| formula | symmetry | method | remark | formation energy [eV per atom] |
|---|---|---|---|---|
| LuSbO4 | I41/a | HSE | - | -2.38 |
| TaMoW₂ | Fm3̄m, no. 225 | PET-MAD-S 1.6 (machine-learned potential) | - | -0.04 |
| Ir₄MgZnHf₂ | I4/mmm, no. 139 | PET-MAD-S 1.6 (machine-learned potential) | - | -0.79 |
| NiAgGe₂ | P2₁/m, no. 11 | HSE | - | 0.03 |
| SiTe₂ | P6₃/mmc, no. 194 | TPSS | doubtful: it includes the strain energy of another functional's geometry | 0.25 |
| BaSb₂Nb₂O₉ | I4/mmm, no. 139 | MACE-MPA-0+D3(BJ) (machine-learned potential) | - | -2.33 |
| BaAl₂B₂O₇ | Cmcm, no. 63 | r²SCAN+rVV10 | doubtful: it includes the strain energy of another functional's geometry | -3.15 |
| TaWCSi | R3m | SOGGA11 | - | -0.24 |